{"compound": "MgHgSeS", "space_group": "R3m", "method": "r2SCAN+rVV10 and r2SCAN", "remark": "signs depend on the cell's orientation", "piezoelectric stress coefficient (e15) [C/m²]": 0.10, "piezoelectric stress coefficient (e22) [C/m²]": 0.36, "piezoelectric stress coefficient (e31) [C/m²]": 0.23, "piezoelectric stress coefficient (e33) [C/m²]": -0.44}
{"compound": "CeTeCl", "space_group": "P4/nmm", "system": "600 K", "method": "r2SCAN+rVV10", "lattice thermal conductivity (a) [W/(m K)]": 2.1, "lattice thermal conductivity (b) [W/(m K)]": 2.1, "lattice thermal conductivity (c) [W/(m K)]": 1.6}
{"compound": "WTe2 (tungsten telluride)", "space_group": "P-6m2", "method": "r2SCAN+rVV10", "volume [Å³/atom]": 26.6}
{"compound": "BTe", "space_group": "R-3m", "system": "holes", "method": "r2SCAN with spin–orbit coupling", "Seebeck coefficient at 300 K (doping 1e+18 per cm³) [μV/K]": 415, "Seebeck coefficient at 300 K (doping 1e+19 per cm³) [μV/K]": 227, "Seebeck coefficient at 300 K (doping 1e+20 per cm³) [μV/K]": 102, "Seebeck coefficient at 300 K (doping 1e+21 per cm³) [μV/K]": 22}
{"compound": "SbAsTe3", "space_group": "C2/m", "method": "r2SCAN with spin–orbit coupling", "remark": "The undoped crystal's own electrons and holes change the coefficient by 10 μV/K or more up to 10¹⁸ per cm³ at 300 K, up to 10¹⁹ at 600 K and up to 10²⁰ at 900 K, and the second set's often at heavier doping and lower temperature too. Those values, of which some even have their sign reversed, hang on the gap, and on giving electrons and holes the same relaxation time. r2SCAN usually makes a gap too narrow. HSE06 gives these bands a gap of 0.35 eV", "undoped carriers of each sign (300 K) [per cm³]": 3.2e+17, "undoped carriers of each sign (600 K) [per cm³]": 7.3e+18, "undoped carriers of each sign (900 K) [per cm³]": 3.2e+19}
{"compound": "Cu2GaBSe4", "space_group": "I-4", "system": "600 K", "method": "r²SCAN", "median free path (heat carriers) [nm]": 52, "median speed (heat carriers) [km/s]": 2.5, "median lifetime (heat carriers) [ps]": 19}
{"compound": "Pt-Cu-In compound Pt2CuIn", "space_group": "P4/mmm", "method": "r²SCAN", "mean on site force constant (Pt) [N/m]": 142, "mean on site force constant (Cu) [N/m]": 78, "mean on site force constant (In) [N/m]": 159}
{"compound": "Cu2ZrTe2S", "space_group": "C2/m", "system": "300 K", "method": "r²SCAN", "frequency below which heat is carried (50%) [cm-1]": 30, "frequency below which heat is carried (90%) [cm-1]": 66}